diamond cubic silicon, C–C defect pair (Cᵢ–C_{Si}), charge 0, D2d symmetry, local vibrational mode: the highest of 3, mainly a stretch of C-C | RPBE at r2SCAN's lattice (remark: the ground state's spin is unsure) | harmonic wavenumber (64-site cell, one k-point) 1143 cm-1
β-Si3N4 (space group P63/m), C on Si's site next to C on Si's site, charge -4, C1 but nearly Cs symmetry, local vibrational mode: the 3rd highest of 5 found about its light atoms | HSE06 at r2SCAN's lattice (remark: the structure may be metastable in r2SCAN; further local modes may be missing; may lie within the host's longitudinal optical band) | harmonic wavenumber 1229 cm-1